Computed values

[r2SCAN+U] Ba3MnTi2O9 (P63mc): electron DOS mass mde = 14 m₀, effective conduction band density of states (300 K) = 1.3e+21 per cm³, spacing of the two lowest conduction bands in the spin channel of the CBM = 0.00 eV, effective mass of a hole (m*h) = 2.5 m₀, density of states effective mass of holes = 2.3 m₀, effective density of states at the valence band edge at 300 K = 8.5e+19 per cm³
[r2SCAN meta-GGA] TaIr3In2 (P4/mmm): atomic volume = 17 A^3/atom
[r2SCAN meta-GGA] Nd2MgSnO6 (P21/c): electron effective mass = 0.51 m₀
[r2SCAN meta-GGA] brannerite-type thorium titanate: G = 69.2 GPa, Young's modulus (Y) = 182 GPa, Poisson's ratio σ = 0.31, mass density = 6.06 g cm⁻³, hydrostatic bulk modulus = 161 GPa, universal anisotropy index A^U = 1.0; vs expt.: density 6.08 g/cm³ (synthetic, solid-state reaction at 1610 C, X-ray diffraction)
[r2SCAN meta-GGA] perovskite CsCaH3 (Pm-3m): elastic stiffness constant C11 = 51.9 GPa, elastic stiffness constant C12 = 11.3 GPa, elastic stiffness constant C44 = 21.0 GPa
[r2SCAN meta-GGA] LiBaPuS3 (Cmcm): electron effective mass = 10.00 m₀
[r2SCAN+U+rVV10] Cs4NaCr3Br12 (Im-3m): minimum chromium–bromine bond distance d_min = 2.50 Å, minimum sodium–bromine bond distance d_min = 2.84 Å, minimum cesium–bromine bond distance d_min = 3.78 Å
[r2SCAN meta-GGA] Hf3Rh2Ir (P-3m1, no. 164): real part of the dielectric constant at a wavelength of 633 nm = -5.0, ε2 at 633 nm = 7.6
[r2SCAN meta-GGA] La4NiPt3 (Pmm2, no. 25): worst-axis resistivity scaling figure of merit ρ0 × λ = 19.9 ×10⁻¹⁶ Ω m²
[r2SCAN meta-GGA] Ta4In (C2/m): average Bader volume of Ta = 18.3 Å³, average Bader volume of In = 20.2 Å³
[r2SCAN meta-GGA] TcAlGe (I4mm, no. 107): formation enthalpy = -0.5 eV/atom
[r2SCAN meta-GGA] MnFe4B2P (I4/mcm): B0 = 193 GPa
[r2SCAN meta-GGA] Ti2Ni9In (P4/mmm): worst-axis resistivity scaling figure of merit ρ0 × λ = 30.3 ×10⁻¹⁶ Ω m², degree of spin polarization of the current = -7 %
[r2SCAN meta-GGA] Pd8CuIn2 (C2/m, no. 12): real part of the dielectric constant at a wavelength of 633 nm = -7.8, ε2 at 633 nm = 18
[r2SCAN meta-GGA] CoPdZn2 (P4/mmm, no. 123): atomic volume = 13 A^3/atom
[r2SCAN+U shifted to the HSE06 gap] Cs2UBr2Cl4 (I4/mmm, no. 139): ordinary refractive index at 589 nm = 1.73, refractive index for 589 nm light polarised parallel to the c-axis = 1.75
[r2SCAN+rVV10] CsCaBiCl6 (P312, no. 149): calculated minimum direct band gap with spin-orbit coupling = 3.35 eV
[r2SCAN meta-GGA] La6Co2In (C2/m, no. 12): 5d-projected electron count per La site in the occupied bands = 2.3, La 5d-band center vs. EF (occupied states) = -1.48 eV, 4f-projected electron count per La site in the occupied bands = 0.2, La 4f-band center vs. EF (occupied states) = -1.23 eV, 3d-projected electron count per Co site in the occupied bands = 7.9, Co 3d-band center vs. EF (occupied states) = -1.72 eV
[r2SCAN meta-GGA] Y3Ni7Cu2 (R-3m, no. 166): minimum nickel–copper bond distance d_min = 2.45 Å, nearest-neighbour spacing d(Ni–Ni) = 2.48 Å, minimum yttrium–nickel bond distance d_min = 2.83 Å, minimum yttrium–copper bond distance d_min = 2.87 Å
[r2SCAN meta-GGA] NiAgAu2 (P4/mmm, no. 123): average Bader volume of Ni = 10.6 Å³, average Bader volume of Ag = 15.8 Å³, average Bader volume of Au = 18.2 Å³
[r2SCAN+U] Ni2CoTeO6 (R3): elastic stiffness constant C11 = 299 GPa, elastic stiffness constant C12 = 140 GPa, elastic stiffness constant C13 = 114 GPa, elastic stiffness constant C33 = 262 GPa, elastic stiffness constant C44 = 71.1 GPa, elastic stiffness constant C14 = 7.8 GPa
[r2SCAN meta-GGA] Au4SnP10 (R3m): Fermi-level DOS projected onto Au 5d orbitals (per eV per Au atom) = 0.017, Fermi-level DOS projected onto Sn 5s orbitals (per eV per Sn atom) = 0.031, Fermi-level DOS projected onto Sn 5p orbitals (per eV per Sn atom) = 0.020, Fermi-level DOS projected onto P 3p orbitals (per eV per P atom) = 0.021
[r2SCAN+rVV10] C16H20CoMo6N6O22 (P-1, no. 2): effective mass of electrons in the layer plane = 4.5 m₀, electron DOS mass mde = 3.9 m₀, effective conduction band density of states (300 K) = 1.9e+20 per cm³, spacing of the two lowest conduction bands in the spin channel of the CBM = 0.08 eV, separation between the spin-up and spin-down conduction band minima = 0.11 eV, effective mass of a hole (m*h) = 17 m₀
[r2SCAN+rVV10] Na2UI6 (R-3, no. 148): splitting between the top valence band and the next same-spin band = 0.00 eV